Formula, Space group, Functional, Result
UOsB₄, #65, r²SCAN, density 12.70 g/cm³; energy above competing phases -30 meV/atom; cohesive energy 6.92 eV/atom; states at Fermi level 0.45 per eV per atom
MnCN₂, #166, r²SCAN, density 3.46 g/cm³; energy above competing phases 6 meV/atom; cohesive energy 5.41 eV/atom
Si₅P₄H₁₀, #1, r²SCAN, density 1.33 g/cm³; cohesive energy 3.22 eV/atom
ordered Mg₀.₄Cd₀.₆S, #119, r²SCAN+rVV10, density 3.79 g/cm³; energy above competing phases 25 meV/atom; cohesive energy 3.42 eV/atom